Calculated properties

bare TiN(100) surface, reaction C6H18NSi2* → CH3* + C5H15NSi2* at a full inhibitor layer of hexamethyldisilazane (bound by SiMe3(NHSiMe3) → Si2C6H18N* + ½ H2; 1.7 per nm²), lateral cell area: 1.78 nm² / r2SCAN+rVV10 (remark: an unconfirmed saddle; the saddle may be that of another motion) / Bader charge of the reacting Ti atom at the transition state: 1.87 e / Bader charge of the reacting Si atom at the transition state: 2.94 e / Bader charge of the reacting C atom at the transition state: -0.68 e